{"compound": "Ru", "space_group": "P63/mmc", "system": "H_i", "method": "r²SCAN", "remark": "not checked against measurements", "ΔE_f relative to the most stable H site [eV]": 0.00}